Relaxed structures from a DFT study of interstitial C near the interface of SiO2 on the polar faces of 4H-SiC (model 3)

They can include metastable forms and reference structures, such as a clean host or a free molecule. Learned potentials proposed many of the starting structures, and made any amorphous part.

A periodic cell (C183H16O124Si238, charge +2), relaxed in HSE06:
561
Lattice="10.6704 11.089 0 -11.524 11.089 0 -0.2774 0.1456 26.3739" pbc="T T T"
C 4.115 4.496 0.61
C 3.27 7.486 0.596
C 3.689 15.584 0.619
C 2.845 18.572 0.595
C -0.972 3.015 0.742
C -5.592 9.644 0.689
C 5.502 9.649 0.689
C -3.495 11.877 0.681
C 7.601 11.88 0.682
C -6.499 12.615 0.707
C 4.598 12.616 0.715
C -1.398 14.102 0.739
C -4.394 14.854 0.682
C 6.702 14.855 0.69
C 0.034 0.055 0.756
C 1.952 2.184 0.756
C 1.149 5.222 0.757
C -1.805 5.968 0.807
C -4.79 6.709 0.775
C 6.307 6.712 0.768
C 0.33 8.173 0.803
C -2.589 8.983 0.826
C 8.507 8.98 0.822
C -8.69 10.413 0.838
C 2.408 10.413 0.844
C -0.391 11.144 0.759
C 1.527 13.273 0.759
C 0.724 16.311 0.755
C -2.232 17.058 0.799
C -0.097 19.262 0.799
Si -7.815 13.841 1.239
Si 3.283 13.841 1.247
Si 0.722 3.499 1.345
Si -2.255 4.244 1.33
Si 2.861 5.742 1.269
Si -6.091 7.941 1.308
Si 5.006 7.943 1.304
Si -6.914 10.885 1.284
Si 4.183 10.886 1.29
Si -1.756 12.354 1.28
Si 9.341 12.354 1.281
Si -4.791 13.117 1.311
Si 6.306 13.118 1.318
Si 0.296 14.587 1.344
Si -2.68 15.333 1.323
Si -5.681 16.071 1.304
Si 5.415 16.071 1.313
Si 2.434 16.83 1.272
Si -0.109 6.457 1.377
Si -3.073 7.206 1.354
Si 2.026 8.66 1.379
Si -0.871 9.448 1.414
Si -3.926 10.184 1.374
Si 7.171 10.184 1.371
Si -0.536 17.546 1.371
Si -3.5 18.294 1.352
Si 1.599 19.748 1.375
Si -1.299 20.536 1.41
Si -9.903 11.634 1.626
Si 1.195 11.635 1.63
C 0.743 3.5 3.239
C -2.247 4.237 3.227
C 2.881 5.731 3.183
C -3.084 7.217 3.241
C -6.092 7.941 3.207
C 5.005 7.942 3.204
C -3.935 10.163 3.247
C 7.163 10.163 3.246
C -6.932 10.888 3.201
C 4.165 10.889 3.207
C -1.797 12.365 3.205
C 9.299 12.366 3.208
C -4.8 13.112 3.202
C 6.298 13.111 3.209
C -7.806 13.851 3.169
C 3.293 13.851 3.175
C 0.318 14.588 3.237
C -2.673 15.326 3.219
C -5.67 16.07 3.196
C 5.428 16.069 3.205
C 2.455 16.82 3.186
C -3.512 18.306 3.237
C -0.101 6.46 3.262
C 2.037 8.666 3.268
C -0.922 9.426 3.292
C -0.527 17.549 3.256
C 1.611 19.755 3.264
C -1.35 20.516 3.289
C -9.913 11.633 3.418
C 1.185 11.633 3.421
Si 2.456 4.003 3.827
Si -3.525 5.476 3.839
Si 4.58 6.216 3.829
Si -4.378 8.433 3.849
Si 6.719 8.432 3.846
Si -5.227 11.389 3.843
Si 5.871 11.387 3.848
Si -3.088 13.599 3.833
Si 8.009 13.598 3.838
Si -6.091 14.346 3.815
Si 5.006 14.345 3.821
Si 2.029 15.091 3.829
Si -3.952 16.564 3.833
Si 4.153 17.305 3.833
Si 0.308 1.794 3.906
Si -0.536 4.737 3.862
Si 1.608 6.944 3.872
Si -1.374 7.697 3.88
Si -7.358 9.17 3.859
Si 3.74 9.17 3.862
Si 0.766 9.886 3.945
Si -2.221 10.654 3.871
Si 8.876 10.653 3.872
Si -8.182 12.138 3.882
Si 2.915 12.138 3.888
Si -0.12 12.883 3.906
Si -0.963 15.826 3.857
Si 1.181 18.033 3.869
Si -1.802 18.785 3.876
Si 0.339 20.975 3.942
C 2.459 4.002 5.735
C -3.522 5.476 5.741
C 4.584 6.218 5.729
C -4.377 8.428 5.746
C 6.719 8.428 5.743
C -5.226 11.385 5.738
C 5.873 11.384 5.747
C -3.09 13.602 5.733
C 8.008 13.601 5.743
C -6.085 14.346 5.717
C 5.014 14.345 5.726
C 2.035 15.089 5.736
C -3.95 16.565 5.732
C 4.159 17.305 5.734
C 0.318 1.789 5.79
C -0.528 4.74 5.762
C 1.609 6.951 5.768
C -1.38 7.695 5.775
C -7.359 9.174 5.757
C 3.738 9.174 5.76
C 0.761 9.901 5.819
C -2.23 10.648 5.764
C 8.867 10.648 5.768
C -8.195 12.135 5.77
C 2.902 12.136 5.778
C -0.108 12.877 5.787
C -0.954 15.829 5.753
C 1.184 18.04 5.764
C -1.806 18.783 5.768
C 0.334 20.99 5.817
Si -4.802 13.113 6.34
Si 6.295 13.111 6.345
Si -2.663 15.333 6.347
Si -5.66 16.073 6.341
Si 5.437 16.072 6.343
Si 0.757 3.514 6.38
Si -2.236 4.243 6.351
Si 2.887 5.721 6.37
Si -0.096 6.466 6.384
Si -3.09 7.201 6.363
Si -6.085 7.937 6.364
Si 5.012 7.935 6.365
Si 2.04 8.67 6.406
Si -0.953 9.418 6.402
Si 7.155 10.146 6.363
Si -3.943 10.152 6.359
Si -6.926 10.895 6.374
Si 4.17 10.894 6.38
Si -9.911 11.642 6.393
Si 1.182 11.642 6.397
Si -1.813 12.375 6.375
Si 9.286 12.373 6.378
Si -7.783 13.864 6.361
Si 3.313 13.863 6.367
Si 0.328 14.604 6.377
Si 2.459 16.809 6.37
Si -0.523 17.553 6.38
Si -3.518 18.288 6.359
Si 1.614 19.758 6.402
Si -1.381 20.501 6.401
C -2.229 4.247 8.247
C -3.942 10.144 8.249
C -4.805 13.109 8.225
C 6.294 13.108 8.24
C -7.791 13.862 8.246
C -2.653 15.338 8.231
C -5.663 16.075 8.23
C 5.437 16.072 8.243
C -3.51 18.291 8.245
C 0.76 3.514 8.279
C 2.883 5.725 8.265
C -0.091 6.475 8.284
C -3.083 7.202 8.26
C -6.088 7.933 8.258
C 5.009 7.932 8.258
C 2.036 8.674 8.299
C -0.948 9.422 8.296
C 7.157 10.138 8.257
C -6.933 10.892 8.259
C 4.163 10.891 8.268
C -9.914 11.643 8.29
C 1.179 11.642 8.294
C -1.808 12.37 8.252
C 9.291 12.369 8.266
C 3.308 13.861 8.259
C 0.334 14.604 8.268
C 2.458 16.812 8.267
C -0.515 17.563 8.273
C 1.61 19.763 8.295
C -1.378 20.504 8.294
Si -3.943 3.752 8.826
Si -3.516 11.876 8.848
Si 7.579 11.864 8.847
Si -4.369 14.844 8.821
Si 2.044 2.282 8.909
Si -0.949 3.007 8.863
Si 4.154 4.489 8.879
Si 1.185 5.241 8.906
Si -1.794 5.976 8.87
Si -4.795 6.713 8.853
Si 6.309 6.711 8.857
Si 3.307 7.437 8.917
Si 0.331 8.199 8.938
Si -2.651 8.93 8.893
Si -5.652 9.66 8.872
Si 5.444 9.653 8.876
Si -8.635 10.401 8.904
Si 2.456 10.401 8.91
Si 10.574 11.136 8.904
Si -0.535 11.151 8.918
Si -6.52 12.627 8.859
Si 4.576 12.621 8.865
Si 1.606 13.37 8.904
Si -1.38 14.094 8.861
Si 3.725 15.58 8.881
Si 0.753 16.327 8.903
Si -2.224 17.067 8.869
Si 2.878 18.527 8.912
Si -0.095 19.281 8.934
Si -3.079 19.999 8.907
C -3.939 3.753 10.716
C -4.783 6.713 10.744
C -3.522 11.865 10.721
C 7.575 11.855 10.731
C -6.531 12.626 10.744
C -1.377 14.083 10.741
C -4.363 14.846 10.684
C -5.205 17.804 10.736
C -0.953 2.998 10.768
C 4.143 4.49 10.775
C 1.177 5.245 10.811
C -1.78 5.978 10.783
C 3.298 7.433 10.831
C -2.636 8.93 10.807
C -5.653 9.65 10.76
C 5.443 9.647 10.765
C -8.637 10.405 10.8
C 2.454 10.406 10.809
C -11.619 11.138 10.816
C -0.542 11.159 10.831
C 4.569 12.621 10.765
C -9.48 13.379 10.822
C 1.608 13.376 10.81
C 3.719 15.579 10.794
C 0.752 16.331 10.806
C -2.203 17.073 10.754
C 2.871 18.521 10.825
C -3.066 19.991 10.824
C 0.335 8.211 10.865
C -0.087 19.295 10.857
Si -2.224 4.246 11.286
Si -5.233 4.989 11.292
Si -3.071 7.205 11.348
Si 9.269 12.35 11.343
Si -4.804 13.117 11.264
Si 6.292 13.099 11.262
Si -2.646 15.337 11.292
Si -5.649 16.075 11.29
Si 0.753 3.525 11.404
Si -6.085 7.927 11.377
Si 5.025 7.913 11.381
Si 7.154 10.123 11.372
Si -3.947 10.155 11.367
Si -6.923 10.897 11.377
Si 4.169 10.879 11.386
Si -9.904 11.647 11.422
Si 1.175 11.649 11.425
Si -1.86 12.389 11.413
Si 3.306 13.859 11.435
Si 0.303 14.608 11.397
Si -3.5 18.242 11.422
Si 2.878 5.704 11.472
Si -0.072 6.484 11.46
Si -9.048 8.7 11.479
Si 2.053 8.696 11.49
Si -0.94 9.451 11.5
Si -7.759 13.87 11.46
Si 2.437 16.8 11.472
Si -0.514 17.566 11.454
Si -1.371 20.514 11.499
C -4.809 13.096 13.072
C 6.292 13.094 13.132
C -2.619 15.349 13.111
C -5.668 16.081 13.103
C -5.232 4.98 13.178
C -3.955 10.129 13.243
C 7.145 10.105 13.247
C 0.705 3.531 13.285
C -2.233 4.249 13.255
C -3.055 7.188 13.288
C -6.072 7.885 13.252
C 5.03 7.881 13.255
C -6.9 10.892 13.26
C 4.191 10.882 13.271
C -9.907 11.679 13.306
C 1.174 11.684 13.308
C 9.237 12.346 13.284
C -1.915 12.401 13.338
C 0.274 14.615 13.276
C -3.493 18.194 13.346
C 2.864 5.681 13.438
C -0.064 6.494 13.381
C -9.012 8.73 13.411
C 2.083 8.727 13.431
C -7.727 13.875 13.441
C 3.329 13.862 13.397
C 2.438 16.772 13.434
C -0.486 17.579 13.375
C -0.937 9.478 13.463
C -1.362 20.546 13.463
Si -3.542 5.471 13.564
Si 7.968 13.601 13.556
Si 0.28 1.798 13.819
Si 6.743 8.338 13.828
Si -4.379 8.401 13.819
Si -5.197 11.442 13.759
Si 5.893 11.378 13.789
Si -0.194 12.896 13.831
Si -3.244 13.754 13.84
Si 5.086 14.345 13.82
Si -0.541 4.781 13.933
Si 4.64 6.138 13.856
Si -7.244 9.179 13.948
Si -8.153 12.117 13.911
Si 2.915 12.1 13.905
Si -5.871 14.398 13.873
Si -1.022 15.855 13.879
Si -3.988 16.354 13.861
Si 4.179 17.262 13.9
Si 2.401 3.917 14.037
Si 1.66 7.004 14.046
Si -1.357 7.719 13.993
Si 3.862 9.153 13.966
Si 8.782 10.623 13.985
Si -2.317 10.681 13.985
Si 1.937 15.015 14.025
Si 1.217 18.1 14.031
Si -1.809 18.767 14.003
Si -10.284 9.993 14.055
Si 0.812 10.006 14.065
C -4.36 14.824 15.082
O 0.058 1.879 15.419
O -4.386 8.235 15.436
O 6.729 8.26 15.449
O 6.029 11.616 15.39
O -5.058 11.662 15.37
O -0.338 12.973 15.44
C 5.929 14.544 15.44
O -0.857 4.862 15.547
O 4.875 5.937 15.461
O -6.256 5.953 15.499
H -1.457 7.656 15.468
O -8.103 11.922 15.529
O 2.992 11.944 15.525
O -1.344 15.919 15.503
H -1.83 18.75 15.484
O 4.251 9.134 15.591
O -6.849 9.159 15.567
O -2.632 10.686 15.613
O 8.47 10.71 15.611
O 1.628 14.728 15.648
O 2.035 3.619 15.658
O 1.74 7.194 15.682
O -10.083 10.241 15.694
O 1.017 10.264 15.703
O 1.353 18.325 15.658
C -3.824 3.776 16.165
H -4.356 14.819 16.167
Si -3.972 11.12 16.439
Si 1.002 2.628 16.5
Si 5.577 8.73 16.485
Si -5.534 8.755 16.469
Si 7.124 11.092 16.463
Si 0.582 13.755 16.507
Si -9.123 11.241 16.586
Si 1.97 11.275 16.594
H -3.138 4.086 16.919
Si -0.527 4.886 17.138
Si 4.744 6.035 17.061
Si -1.033 15.99 17.091
Si 4.254 17.167 17.106
Si 1.888 6.771 17.243
O -4.772 9.951 17.242
Si 1.41 17.882 17.218
O 6.33 9.929 17.273
O -9.844 12.513 17.303
O 1.278 12.56 17.319
O 0.127 17.004 17.442
O -0.001 3.405 17.499
O 0.653 5.84 17.55
O 3.207 5.899 17.47
O 5.259 7.514 17.49
O -5.898 7.566 17.491
O -3.598 12.294 17.455
O 7.481 12.271 17.482
O -0.416 14.548 17.493
O 2.715 16.99 17.478
O -8.383 10.527 17.81
O 2.713 10.552 17.813
O -6.005 15.922 17.777
O 5.038 16.026 17.903
O -1.738 5.483 18.032
O -2.21 16.587 18.028
O 1.832 7.866 18.422
O 1.376 18.959 18.414
Si -3.905 12.747 18.958
Si 7.149 12.742 18.977
O -4.476 14.255 19.001
O 6.572 14.254 18.999
Si -5.788 15.175 19.196
Si 5.278 15.195 19.267
O -0.579 7.638 19.425
Si -8.519 10.53 19.429
Si 2.577 10.538 19.431
O -1.019 18.735 19.435
Si -1.471 6.272 19.468
Si -1.907 17.362 19.454
O -7.046 14.251 19.615
Si 0.914 8.224 19.728
O -4.977 11.755 19.67
O 6.079 11.761 19.696
O 4.021 14.27 19.67
Si 0.475 19.314 19.73
O -9.944 9.835 19.84
O 1.152 9.834 19.831
O -2.512 12.679 19.776
O 8.546 12.693 19.788
O -7.269 9.614 19.916
O 3.826 9.62 19.919
O -2.936 6.682 19.973
O -8.461 12.031 20.047
O -3.355 17.778 20.009
O 2.627 12.031 20.068
O -5.538 16.304 20.316
O -5.073 5.18 20.423
O -0.707 5.176 20.39
O -1.117 16.262 20.357
O -5.237 7.844 20.498
O 5.864 7.862 20.508
Si -4.314 6.556 20.803
Si -7.67 13.264 20.752
Si 3.399 13.263 20.791
Si -4.759 17.639 20.784
Si -6.322 8.925 21.033
Si 4.769 8.929 21.04
O 1.358 7.631 21.174
O 0.939 18.716 21.171
Si -5.234 11.676 21.281
Si 5.836 11.681 21.311
Si -2.462 12.766 21.384
Si 8.615 12.76 21.398
O -6.491 12.612 21.649
O -5.5 10.144 21.728
O 4.582 12.617 21.687
O -8.58 14.144 21.746
O -1.673 3.162 21.832
Si -0.741 4.47 21.845
O 5.576 10.15 21.752
O 2.477 14.128 21.783
O -2.098 14.262 21.815
Si -1.175 15.578 21.82
O -7.283 8.128 22.044
O 3.805 8.13 22.046
O -1.398 11.736 22.013
O 9.678 11.719 22.007
O -3.916 12.317 21.964
O 7.16 12.322 21.982
O 2.779 5.702 22.097
O 2.361 16.785 22.1
Si 2.464 7.278 22.307
Si 2.045 18.363 22.303
O 0.705 4.117 22.432
O -3.934 6.441 22.371
O 0.259 15.241 22.448
O -4.43 17.457 22.361
Si 2.304 4.248 22.622
Si 1.857 15.345 22.64
O -1.448 5.512 22.833
O -1.9 16.64 22.773
O -2.34 9.636 23.284
O 8.772 9.609 23.28
Si -3.287 17.07 23.426
Si -2.828 6.008 23.455
Si 9.502 11.043 23.456
Si -1.593 11.063 23.46
O 2.02 7.602 23.867
O 1.604 18.682 23.866
O -11.223 11.047 24.123
O -0.125 11.042 24.13
O 2.711 4.185 24.203
O 2.266 15.284 24.221
O -2.392 7.282 24.326
O -2.889 18.345 24.313
Si -3.017 8.738 24.445
Si -3.459 19.82 24.438
O -3.384 4.954 24.514
O 6.459 8.649 24.537
O -2.5 11.923 24.474
O 8.587 11.89 24.472
O -3.763 15.978 24.488
O -4.621 8.609 24.554
O -6.251 15.221 24.621
O 4.831 15.18 24.635
O -7.117 9.093 24.698
O 3.964 9.11 24.701
O -5.13 11.087 24.681
O 5.936 11.128 24.692
O -4.406 13.505 24.68
O 6.753 13.538 24.678
O 4.07 6.403 24.77
O 3.656 17.479 24.775
Si 3.911 4.821 25.112
Si -7.918 7.72 25.057
Si 3.169 7.733 25.058
Si 3.481 15.9 25.122
Si -5.698 9.661 25.208
Si 5.382 9.688 25.206
Si -3.935 12.075 25.201
Si 7.161 12.087 25.201
Si -4.773 14.959 25.201
Si 6.32 14.97 25.21
Si -10.703 11.489 25.575
Si 0.397 11.487 25.579
O 1.361 1.97 25.732
O 0.94 13.056 25.735
O -2.544 9.428 25.82
O 8.557 9.404 25.814
O -9.357 10.557 25.806
O 1.742 10.554 25.811
H -1.216 3.185 26.019
H 0.815 5.36 26.033
H 6.048 6.862 26.047
H -6.769 12.744 25.983
H 4.327 12.745 25.99
H -1.639 14.271 26.015
H 0.394 16.448 26.031
H -2.05 6.133 26.092
H -5.048 6.854 26.055
H 0.051 8.328 26.081
H -2.48 17.224 26.084
H -0.376 19.42 26.076
